According to DFT-LDA, MgZnIn4Si2N8 (Amm2) (remark: doubtful: it includes the strain energy of another functional's geometry) has a ΔEf of -0.86 eV/atom.

At the DFT (PBEsol) level, a (110) slab of MnCu₂Ga (Fm-3m, #225) (slab thickness = 6.2 Å) shows a density of states within about 0.2 eV of the Fermi energy of 0.433 states/eV per atom and a maximum local spin moment of 3.678 Bohr magnetons.

At the DFT (PBEsol) level, Mo substituting for Co in MnCoGe (P63/mmc) (1 in 12) shows a density of states within about 0.4 eV of the Fermi energy of 0.811 states/eV per atom, a spin polarization near the Fermi level of -5.54 %, a net spin magnetic moment per cell of 34.04 Bohr magnetons and a maximum local spin moment of 2.568 Bohr magnetons.

At the PET-OMAD-S (machine-learned potential) level, AgCu5 (Amm2) shows a V/N of 12.3 A^3/atom.

At the HSE06 hybrid DFT level, Zr incorporated on the Zn sublattice in Cu₂ZnGeTe₄ (I-42m, #121) (sublattice concentration 1/4) shows a theoretical widest gap in the density of states around EF of 0.323 eV and a theoretical HOMO-LUMO gap of 0.000 eV.

According to r2SCAN meta-GGA, a neutral H interstitial in ordered Mg₀.₆₂₅Zn₀.₃₇₅ (P6₃/mcm, #193) (32-atom host supercell, chemical potentials taken from the elemental phases) has a defect formation enthalpy ΔHf of 0.25 eV.

According to DFT (PBEsol), a neutral Zr vacancy (site 4 of 4) in Zr4VC2N3 (Imm2) (30-atom cell) has a density of states within about 0.4 eV of the Fermi energy of 0.323 states/eV per atom.

At the r²SCAN+SOC level, a neutral B interstitial in CsCl-type LaTl (Pm-3m) (32-atom cell, La-rich) (remark: doubtful: it includes the strain energy of another functional's geometry) shows a defect formation enthalpy ΔHf of 1.12 eV.

According to DFT-LDA, Al₂B₅N₇ (Cm, #8) has a theoretical widest gap in the density of states around EF of 1.847 eV and a theoretical HOMO-LUMO gap of 1.847 eV.

At the HSE06 hybrid DFT level, the (10-10) surface of HfZr2C3 (P-3m1) (14.2 Å film) shows a work function of 3.57 eV.

At the r²SCAN+rVV10 level, Fe incorporated on the Mg sublattice in Ca₃MgN (Pm-3m, #221) (sublattice concentration 1/8) shows a spin polarization near the Fermi level of 2.33 %, a net spin magnetic moment per cell of 3.793 Bohr magnetons and a maximum local spin moment of 3.663 Bohr magnetons.

According to DFT (PBEsol), Sn incorporated on the Zr sublattice (next to 3 S and 3 Se) in a sheet of Zr₂TiS₃Se₃ (sublattice concentration 1/6) has a substitutional energy of 3.60 eV.

According to r2SCAN meta-GGA, Nb₃Co₈Al (Pmmm, #47) (remark: doubtful) has a magnetic moment of 0.11 μB per atom.

At the EV93 level, an atomically thin sheet of HfSnPtS₆ (P312, #149) (4-layer) shows a CBM depth below vacuum of 4.46 eV.

According to HSE06 hybrid DFT, the (100) surface of LaAu6 (C2/c) (7.7 Å film) (remark: doubtful: it includes the strain energy of another functional's geometry) has a surface energy per unit area of 0.93 J/m².

At the HSE06 hybrid DFT level, Rb2ScAgF6 (R-3) shows a theoretical widest gap in the density of states around EF of 5.365 eV and a theoretical HOMO-LUMO gap of 5.365 eV.